Al_{C} in 4H-carborundum (4H, h-site C, charge +3, 2 unpaired electrons, Al off-site, interstitial-plus-vacancy-like, no free-carrier scattering, direction-averaged) was studied in r2SCAN + T-matrix and Boltzmann transport (remark: this method missed its lab check on dopants that give free carriers; the defect's scattering is probably a little low; leaves out scattering by the defect's spin or reorientation; rough, as it's largely extrapolated to long waves), where its 300 K lattice thermal conductivity at a defect density of 1E21 cm-3 equals 61.8 W/(m·K).